{"compound": "(10-10)-oriented InPd3Hf2 surface", "space_group": "P-3m1", "system": "slab thickness = 12.0 Å", "method": "HSE06", "remark": "doubtful: it includes the strain energy of another functional's geometry", "E_surf [J/m²]": 1.60}